Computed values

r²SCAN on HSE06 geometries gives a Sn-on-Ga substitution complexed with a Ga vacancy (Sn_Ga–V_Ga) in GaN (charge -1, spin 1/2, about C1 symmetry, nucleus: Ga with 4 N at 1.92 to 1.96 Å, 1.92 Å from the atom with the most spin, the higher in isotropic coupling's size of 2 such) a ⁶⁹Ga quadrupolar coupling constant CQ of 12.0 MHz and a net unpaired spin inside the atomic Voronoi polyhedron of -0.006 electrons.